| Crystal | System | Functional | Remark | Infrared intensity (per cell, summed over both in-plane directions) [km/mol] |
|---|---|---|---|---|
| OH-terminated α-cristobalite SiO2(101) with 4.9 single Si-OH groups per nm² | band of the wag of NH2 bonded to Hf (one mode per cell) at the reacting site after the step O-HfBr3* + NH3 → O-HfBr2(NH2)* + HBr (earlier: HfBr4 binds at O-H and loses Br as HBr), simulation cell of 1.6 nm² | PBEsol | not checked against measurements; another conformer than in r2SCAN+rVV10; the product may have lower forms; less sure, as it couples to atoms that were held; rough, from few k-points | 170 |